According to PBEsol on r2SCAN geometries, dissolved Cd in HfC (space group Fm-3m) (rich limits set by the pure elements or spontaneous vacancies, ignoring other compounds) (remark: the same calculation in r2SCAN missed its lab check; this route is in doubt) has an equilibrium activation energy of diffusion by Hf vacancies, from its most stable site (Hf-rich) of 11.64 eV and an equilibrium activation energy of diffusion by Hf vacancies, from its most stable site (C-rich) of 8.44 eV.